Calculated properties

compound, case, theory, remark, result
the gas-phase protolysis Rh(cod)Cp + HCl → Rh(cod)Cl + CpH, "cod: 1,5-cyclooctadiene", ωB97X-D3(BJ), -, d(Rh–Cl) of the new bond in the first product 2.27 Å; Mayer bond order (MBO) of the newly formed Rh–Cl bond in the first product 0.83; Hirshfeld atomic charge of rhodium in product 1 0.36 e; length of the newly formed H–C bond in the second product 1.11 Å; Mayer bond index for the H-C bond formed in the second product 0.92
gaseous RhCl2Br⁻, "quartet, anion of: bromodichlororhodium", ωB97X-D3(BJ), a ground state's spin is unsure, rhodium–chlorine distance (centre to ligand) 2.338 Å; rhodium–bromine distance 2.472 Å; angle subtended at Rh by Br and Cl 120 deg; chlorine–rhodium–chlorine angle 121 deg
intermediate in the gas-phase ligand metathesis RhCl(PF3)2 + AlI3 → RhI(PF3)2 + AlClI2, "singlet, both breaking and forming bonds present", ωB97X-D3(BJ), -, length of the Rh–Cl bond that is cleaved in the reaction 2.47 Å; bond order (Mayer) of the Rh–Cl bond broken on going from reactants to products 0.50; length of the Al–I bond that is cleaved in the reaction 2.57 Å; bond order (Mayer) of the Al–I bond broken on going from reactants to products 0.70; r(Rh–I) for the bond made in the reaction 2.69 Å; Mayer bond order of the Rh–I bond formed in the reaction 0.63
product complex for the gas-phase ligand-exchange reaction RhCl(CO)2 + Zn(C2H5)2 → Rh(C2H5)(CO)2 + Zn(C2H5)Cl, spin-zero state, ωB97X-D3(BJ), -, length of the Rh–Cl bond that is cleaved in the reaction 2.41 Å; bond order (Mayer) of the Rh–Cl bond broken on going from reactants to products 0.47; length of the Zn–C bond that is cleaved in the reaction 2.53 Å; bond order (Mayer) of the Zn–C bond broken on going from reactants to products 0.20; r(Rh–C) for the bond made in the reaction 2.12 Å; Mayer bond order of the Rh–C bond formed in the reaction 0.69